Simulation summary

[rev-vdW-DF2] elementary step CH3C(CH2)(CH3)N* + * → CH3C(CH2)CH3* + N* on Mo(111) (remark: this method missed its lab check): activation energy (E_a) relative to the adsorbed reactant state = 0.42 eV